First-principles data

With TPSS, we obtain for Ge5S2SeTe2 (R-3m, rhombohedral) (remark: doubtful: it includes the strain energy of another functional's geometry) a formation energy of -0.16 eV per atom.
Calculations on YTi2Ge4 (Immm, orthorhombic) with DFT-HSE06 yield a formation energy of -0.52 eV per atom.
With r2SCAN+SOC, we obtain for WMoPAs3 (Cm, monoclinic) (remark: doubtful: it includes the strain energy of another functional's geometry) a formation energy of -0.23 eV per atom.
With AM05, we obtain for Nb3VPt8 (Immm, orthorhombic) (remark: doubtful: it includes the strain energy of another functional's geometry) a formation energy of -0.60 eV per atom.
With AM05, we obtain for Zr4Ti4Ag3Hg (I4mm, tetragonal) (remark: doubtful: it includes the strain energy of another functional's geometry) a formation energy of -0.12 eV per atom.
Calculations on Ti4AuIn3 (P4/mmm) with SevenNet-l3i5 (machine-learned potential) yield a formation energy of -0.25 eV per atom.
With PET-OMat-S (machine-learned potential), we obtain for MnPd3PtNi3 (P-4m2, tetragonal) a formation energy of -0.07 eV per atom.
With DFT-r2SCAN, we obtain for ZnIn2SnO6 (R3, rhombohedral) a formation energy of -1.80 eV per atom.
Calculations on InGeSb (Cm, monoclinic) with DFT-HSE06 yield a formation energy of 0.14 eV per atom.
With DFT (LDA), we obtain for PuSn (Fm-3m, cubic) (remark: not the ground state) a formation energy of 0.06 eV per atom.
Calculations on Cd3Pb5O8 (Cm, monoclinic) with DFT-r2SCAN yield a formation energy of -1.16 eV per atom.
With PET-OMat-S (machine-learned potential), we obtain for Ba2Pd6SiAs (R-3m) a formation energy of -0.68 eV per atom.
With DFT-HSE06, we obtain for TiPt2Se6 (C2/m) (remark: doubtful: it includes the strain energy of another functional's geometry) a formation energy of -0.72 eV per atom.
Calculations on Sc2In2P3F3 (C2) with rSCAN (remark: doubtful: it includes the strain energy of another functional's geometry) yield a formation energy of -1.90 eV per atom.
With DFT-PBEsol, we obtain for Ti3TaCo4 (P4/mmm, tetragonal) a formation energy of -0.35 eV per atom.
With r2SCAN+D3(BJ), we obtain for delafossite AgScO2 (R-3m, rhombohedral) a formation energy of -2.52 eV per atom.